Calculated properties

An O atom (in Cl3GaHHfO2; bonded to Ga and Hf) of the adsorbed product of the step Ga-O-H* + HfCl4 → Ga-O-HfCl3* + HCl (earlier: GaMe3 binds at O-H and loses Me as CH4, then H2O replaces the grafted group's Me with OH, releasing CH4 (twice)) on (101)-oriented α-cristobalite SiO2 with a single-silanol surface concentration of 4.9 × 10¹⁴ cm⁻² (adsorbed at a surface density of 0.61 × 10¹⁴ per cm²) was studied in PBEsol ΔSCF on r²SCAN+rVV10 geometries (remark: not checked against measurements; the product may have lower forms), where its O 1s chemical shift referenced to the oxygen atom bonded to 2 H in the free H2O molecule equals -3.28 eV.